LiMg6Ga (No. 38)
functional: anisotropic Eliashberg theory in PBEsol
superconducting temperature by anisotropic Eliashberg theory: 0.0 K

NiAs-type NbS
functional: anisotropic Eliashberg theory in PBEsol
superconducting temperature by anisotropic Eliashberg theory: 16.3 K

LiSc2Ru (No. 225)
functional: anisotropic Eliashberg theory in PBEsol
superconducting temperature by anisotropic Eliashberg theory: 0.1 K

MgGa (No. 63)
functional: anisotropic Eliashberg theory in PBEsol
superconducting temperature by anisotropic Eliashberg theory: 0.4 K

ZrBeGe (No. 194)
functional: anisotropic Eliashberg theory in PBEsol
superconducting temperature by anisotropic Eliashberg theory: 0.0 K

B19 MoIr
functional: anisotropic Eliashberg theory in PBEsol
superconducting temperature by anisotropic Eliashberg theory: 1.3 K
observed: superconducting temperature 8.8 K (atomically ordered)

SrLaTl2 (No. 225)
functional: anisotropic Eliashberg theory in PBEsol
superconducting temperature by anisotropic Eliashberg theory: 2.4 K

PbAs (No. 225)
functional: anisotropic Eliashberg theory in PBEsol
superconducting temperature by anisotropic Eliashberg theory: 2.0 K

HfTaNb4 (No. 10)
functional: anisotropic Eliashberg theory in PBEsol
superconducting temperature by anisotropic Eliashberg theory: 11.7 K

SrMgRhH6 (No. 216)
functional: anisotropic Eliashberg theory in PBEsol
superconducting temperature by anisotropic Eliashberg theory: 40.5 K

RuRhAs2 (No. 31)
functional: anisotropic Eliashberg theory in PBEsol
superconducting temperature by anisotropic Eliashberg theory: 1.0 K

PaP (Fm-3m)
functional: anisotropic Eliashberg theory in PBEsol
superconducting temperature by anisotropic Eliashberg theory: 0.0 K

RhZnSb (No. 216)
functional: anisotropic Eliashberg theory in PBEsol
superconducting temperature by anisotropic Eliashberg theory: 4.5 K

InP3 (No. 166)
functional: anisotropic Eliashberg theory in PBEsol
superconducting temperature by anisotropic Eliashberg theory: 0.0 K

CaPtGa2 (No. 63)
functional: anisotropic Eliashberg theory in PBEsol
superconducting temperature by anisotropic Eliashberg theory: 0.5 K

LiRuIn2 (No. 225)
functional: anisotropic Eliashberg theory in PBEsol
superconducting temperature by anisotropic Eliashberg theory: 0.0 K

YBeSi (No. 194)
functional: anisotropic Eliashberg theory in PBEsol
superconducting temperature by anisotropic Eliashberg theory: 0.0 K

Nb3Re3Si2B (No. 189)
functional: anisotropic Eliashberg theory in PBEsol
superconducting temperature by anisotropic Eliashberg theory: 5.5 K

SnP3 (R-3m)
functional: anisotropic Eliashberg theory in PBEsol
superconducting temperature by anisotropic Eliashberg theory: 0.6 K

ThPd5 (No. 189)
functional: anisotropic Eliashberg theory in PBEsol
superconducting temperature by anisotropic Eliashberg theory: 0.0 K

LiLaBe4C4 (No. 123)
functional: anisotropic Eliashberg theory in PBEsol
superconducting temperature by anisotropic Eliashberg theory: 10.2 K

SrAgAu4 (No. 216)
functional: anisotropic Eliashberg theory in PBEsol
superconducting temperature by anisotropic Eliashberg theory: 0.0 K

LiCu2P2 (No. 139)
functional: anisotropic Eliashberg theory in PBEsol
superconducting temperature by anisotropic Eliashberg theory: 0.0 K

ZrTaC2 (No. 166)
functional: anisotropic Eliashberg theory in PBEsol
superconducting temperature by anisotropic Eliashberg theory: 2.7 K